Computed values

Ge/Si1−xGex (x = 0.6875) heterojunction, pseudomorphic on Si0.25Ge0.75(001); HSE06 + spin-orbit coupling; electron barrier from the first layer into the second -0.102 eV; hole barrier from the first layer into the second 0.299 eV; calculated first layer's gap 0.704 eV; calculated second layer's gap 0.902 eV
β-(AlxGa1−x)2O3 (x = 0.25)/β-Al1.25In0.25Ga0.5O3 heterojunction, pseudomorphic on β-Al1.25In0.25Ga0.5O3(−201); a dielectric-dependent hybrid + spin-orbit coupling; electron barrier from the first layer into the second 0.420 eV; calculated first layer's gap 5.535 eV; calculated second layer's gap 6.013 eV